Computed values

DFT-PBE gives ordered CuIn₀.₅Ga₀.₅Se₂ (space group #82) (+3% biaxial strain in the (100) plane, other dimensions held) an energy relative to the unstrained cell of 15.27 meV/atom and a mean in-plane stress, positive in tension of 3.047 GPa. SevenNet-0 (machine-learned potential) predicts that lithium manganese(III) oxide (space group #70) (-0.75% biaxial strain in the (001) plane) has an energy relative to the unstrained cell of 0.699 meV/atom and a mean in-plane stress, positive in tension of -1.493 GPa.